DFT results

crystal & space group & case & functional & result \\
\hline
Mo2SSe2Te & P3m1 & neutral Te-on-Se antisite (site 1 of 2), 24-atom cell & PBE0 & calculated largest E_g near the Fermi energy 1.637 eV; calculated highest occupied to lowest unoccupied eigenvalue gap 1.637 eV \\
K₆Cl₅Br & P2/m & (110) slab, 7.9 Å thick film & DFT (PBE) & average nearest-neighbor distance 2.960 Å; film thickness (nucleus to nucleus) 6.276 Å; smallest interatomic separation 2.929 Å \\
MnFeSb & P6̄2m & - & DFT (r2SCAN) & calculated band gap E_g 0.00 eV \\
PtSn₄ & Ccce & (001) slab, 13.1 Å thick film & DFT (PBE) & DOS within ~0.2 eV of E_F 0.494 states/eV per atom \\